DFT results

DFT (r2SCAN) run on GdB₂C₂ (P4/mbm) finished: maximum atomic magnetic moment μ_max = 6.97 μB, μ_0M_s = 0.00 T, abs((N_↑ − N_↓)/(N_↑ + N_↓)) at EF = 0.00 %, FM stabilisation energy against the most favourable competing order = -6 meV per magnetic atom
DFT (r2SCAN) run on ScV₂O₄ (P3₁) finished: density ρ = 4.57 g/cm3, energy above the convex hull of competing phases = 82 meV per atom, cohesive energy of the solid = 6.43 eV/atom
DFT (r2SCAN) run on NaMn₄B₄ (P4₂/n) finished: density ρ = 4.76 g/cm3, energy above the convex hull of competing phases = 294 meV per atom, cohesive energy of the solid = 4.41 eV/atom, density of states at the Fermi level = 0.31 per eV per atom
DFT (r2SCAN) run on Cr2Zr2SnO12 (Pbcn) finished: formation energy from the elements = -2.36 eV/atom